First-principles data

Formula, Space group, Case, Functional, Remark, Result
RuO(acac)* dissociation to Ru(acac)* + O* on the (10-11) surface of ruthenium, -, acac: acetylacetonate, harmonic transition-state theory on RPBE//rev-vdW-DF2, -, "200 °C forward rate constant, log10(k/s⁻¹) 10.3; 300 °C forward rate constant, log10(k/s⁻¹) 10.8; 400 °C forward rate constant, log10(k/s⁻¹) 11.1"
bare Cu(111), -, "ordered monolayer of the phosphonic acid C6H7O3P (R-PO(OH)2 → RPO3H* + ½ H2, R = phenyl), 3.64 molecules per nm², 1 per cell", optB88-vdW on rev-vdW-DF2 geometries, not checked against measurements; noisy by about 0.05 eV, work function Φ of the uncoated substrate 5.08 eV
reaction TaI5(g) + 9/2 SiH3N(CH3)2(g) → TaSi2(s) + 9/2 CH3NCH2(g) + 5/2 SiI2(g) + 9 H2(g), -, -, CCSD(T) with measured sublimation enthalpies and rev-vdW-DF2's formation energy of the solid, -, ΔHr at 298 K 7.58 eV
SiH(NMe2)3 adsorbed on bare Co(0001), -, "coverage 1.19 per nm², intact", rev-vdW-DF2, "at best metastable, as a reacted form is lower in r2SCAN+rVV10", shortest bond from adsorbate H to surface Co 1.70 Å
the gas-phase dissociative ionization e⁻ + WSF → WS⁺ + F + 2 e⁻, -, -, PBE0-D3(BJ)//ωB97X-D3(BJ), not checked against measurements, thermochemical threshold Eth(0 K) 13.43 eV
OZn, -, "N_i center, charge +1, spin 1, about Cs symmetry, nucleus: Zn with 4 O at 1.92 to 2.13 Å, 2.85 Å from the atom with the most spin", DFT-HSE06, -, ⁶⁷Zn electric quadrupole coupling e²qQ/h 42.5 MHz; quadrupolar asymmetry parameter ηQ 0.10; ∫(ρ↑ − ρ↓) dV over the atom's Voronoi cell 0.014 electrons; PAW-sphere s spin population of the atom 0.001 electrons; net p-electron spin within the atom's projector augmented-wave sphere 0.004 electrons; d-projected spin magnetization within the atom's PAW sphere 0.008 electrons
dissociative attachment process e + MnI(CO)4 → I⁻ + Mn(CO)4 in the gas phase, -, -, B2GP-PLYP-D3(BJ)//ωB97X-D3(BJ), not checked against measurements; a ground state's spin is unsure; spin-contaminated, thermochemical threshold Eth(0 K) 0.11 eV
amorphous Ta2O5 with 4.7 OH per nm², -, "reaction O-H* + HfCp(OMe)3 → O-Hf(OMe)3* + CpH (HfCp(OMe)3 = (cyclopentadienyl)trimethoxohafnium), 1.27 nm² cell", r²SCAN+rVV10, one patch of a glass that a learned potential made; the slab has a lower form, Bader charge of the reacting H atom at the transition state 0.41 e; Bader charge of the reacting Hf atom at the transition state 2.65 e
amorphous InGaZnO4, -, "one H2 molecule, at one cell's lowest site, centred 2.01 Å from the nearest atom of the undisturbed glass, closest contact H to Zn 2.00 Å", rev-vdW-DF2 on r²SCAN+rVV10 geometries, "not checked against measurements; a learned potential made the glass; for the intact gas, which may also react with the glass", "incorporation energy E_inc (free-gas reference, negative means bound) 0.13 eV"
gas-phase dissociative ionization e⁻ + SiI(OMe) → Si(OMe) + I⁺ + 2 e⁻, -, -, B2GP-PLYP-D3(BJ)//ωB97X-D3(BJ), not checked against measurements, thermochemical threshold Eth(0 K) 13.41 eV
Si vacancy near the interface of SiO2 on 4H-SiC(11-20), -, "in 4H-SiC, 2.2 Å from interface 2, site coordinated by 4 C", DFT-r2SCAN, one site in one model; one charge is only metastable; the defect moves or rebonds away from this site; includes a wider rearrangement of the stack; the same calculation in HSE06 missed its lab check, Fermi level above the 4H-SiC VBM at which charge states -1 and -2 have equal formation energy 2.83 eV
RhCl(PF3)(a) → RhCl(a) + PF3(a) on nitrogen-precovered rhodium (111) at 6.0 N nm⁻², -, cell cross-section 1.01 nm^2, r²SCAN+rVV10//rev-vdW-DF2, the same calculation in rev-vdW-DF2 missed its lab check on clean surfaces' barriers; the layer has a lower arrangement that the search missed; the slab's lower magnetic state isn't used, "ETS − EIS, with the adsorbed reactant as initial state 1.07 eV; TS energy shift, covered minus clean surface, gas-referenced 1.14 eV"
AlNi, No. 221, "substitutional Ti on the Al sublattice at an anti-phase boundary on (112), fault vector 1/2[11-1]", DFT-r2SCAN, not checked against measurements, segregation energy at the site closest to the fault plane (negative = bound) -0.201 eV
β-Si3N4(0001) with 6.0 OH and 6.0 NH per nm², -, "reaction O-H* + Hf(NMe2)4 → O-Hf(NMe2)3* + HNMe2 (Hf(NMe2)4 = tetrakis(dimethylamido)hafnium) at a full inhibitor layer of bis(dimethylamino)dimethylsilane (bound by SiMe2(NMe2)2 + H* → SiC4H12N* + C2H7N; 2.0 per nm²), less one molecule per cell,, 1.50 nm² cell, gas at 10 Pa", transition-state theory on ωB97M-V//r²SCAN+rVV10, not checked against measurements; an unconfirmed saddle; the separated products may be too high; the slab has a lower form; with estimated vibrations, "log10 of net reaction events per site per second at 150 °C, disregarding competing reactions 4.1; log10 of net reaction events per site per second at 250 °C, disregarding competing reactions 4.1; log10 of net reaction events per site per second at 350 °C, disregarding competing reactions 4.0"
near-interface oxygen vacancy in a-HfO2/a-In2O3, -, "distance to interface 2 = 0.5 Å, in a-In2O3, nearest neighbors 1 × Hf, 2 × In", DFT-HSE06, one site in one model; one charge is only metastable; the glass itself may hold the carrier; this method missed its lab check; includes rebonding, E − EV of amorphous In2O3 for the vertical 0 → +1 transition 1.40 eV; lattice relaxation energy following the vertical 0 → +1 transition 0.99 eV; mass-weighted distortion ΔQ (+1/0) 7.0 amu^½ Å
gas-phase ligand-exchange reaction Ta(CH3)3Cl2 + Al(CH3)3 → Ta(CH3)4Cl + Al(CH3)2Cl, -, -, collision-limit rate theory on CCSD(T)//ωB97X-D3(BJ), "not checked against measurements; no saddle was found, and the real rate may be far lower", base-10 logarithm of an upper limit to the limiting high-pressure rate constant k∞ in cm³ molecule⁻¹ s⁻¹ at 100 °C -11.7; base-10 logarithm of an upper limit to the limiting high-pressure rate constant k∞ in cm³ molecule⁻¹ s⁻¹ at 200 °C -10.9; base-10 logarithm of an upper limit to the limiting high-pressure rate constant k∞ in cm³ molecule⁻¹ s⁻¹ at 300 °C -10.4; base-10 logarithm of an upper limit to the limiting high-pressure rate constant k∞ in cm³ molecule⁻¹ s⁻¹ at 400 °C -10.1